First-principles data

crystal; symmetry; theory; result
TaCoAl2; P4/mmm; DFT-r2SCAN; mean interband ε″ (800–2500 nm) 38
lanthanum aluminum germanide (La2Al3Ge); R-3m; DFT-r2SCAN; "bare plasma frequency ω_pl 3.38 eV; root mean square (RMS) electron velocity on the Fermi surface 4.65 ×10⁵ m/s; λ × ρ_0 21.5 ×10⁻¹⁶ Ω m²; min. plasma freq. 3.08 eV; maximum plasma energy ħω_p 3.52 eV; ρλ along the most favorable axis 19.7 ×10⁻¹⁶ Ω m²"
sodium yttrium double carbonate; C2/c; r²SCAN with spin–orbit coupling; "valence-band spin splitting 0.00 meV; valence-band linear Rashba/Dresselhaus spin-splitting coefficient 0.00 eV Å; magnitude of the conduction-band spin splitting 0.00 meV; spin-splitting coefficient α for conduction electrons 0.00 eV Å"
Ti3NiRhIrGa3; P-6; DFT-r2SCAN; "CIELAB lightness L* 79; color coordinate a* 1; CIE b* -1; C* (CIELAB color) 2"